r2SCAN run on ReRh₂Pt₂(101) surface (C2/m) finished: surface formation energy = 2.53 J m⁻²
r2SCAN run on Ni5O6 (C2/m) finished: incompressibility = 171 GPa
r2SCAN run on NbMoAl₆(113) surface (P4/mmm) finished: surface formation energy = 1.75 J m⁻²
r2SCAN run on half-Heusler LiZnSb(110) surface finished: ionization potential = 3.98 eV
rev-vdW-DF2 run on Pt₂S₃ (Pmmn) finished: net spin moment = 0.00 μB/atom
r2SCAN+DMFT at 600 K run on Cs2MnF5 (P4/mmm) finished: magnetic-ion character at the poorer band edge in DMFT, set to 0 if gapless or if a wide band determines the gap = 81 %
r2SCAN run on MnFeAl(110) surface (P4/nmm) finished: surface formation energy = 1.71 J m⁻²
diffusion Monte Carlo on cohesion (with LDA's fixed nodes, against r2SCAN) run on CsAsF₆ (R3̄) finished: cohesive energy correction ΔE_coh from diffusion quantum Monte Carlo = 0.06 eV per atom
PBEsol+DMFT at 600 K with a fixed double counting, paramagnetic run on Fe₉Ga (R3̄m), double counting: fixed, bands: pbesol, kelvin: 600 finished: energy gap from paramagnetic DMFT = 0.0 eV, largest persistent on-site moment along one axis in the paramagnetic DMFT solution = 2.23 μB, highest DMFT-calculated instantaneous local moment along the quantization axis = 2.56 μB
r2SCAN run on Zr2Rh5Ga (Pbam) finished: computed E_g = 0.00 eV
r2SCAN run on PrTiGe (P4/nmm) finished: E_f = -0.74 eV per atom
r2SCAN+U run on perovskite CrPuO₃ finished: E_f = -3.01 eV per atom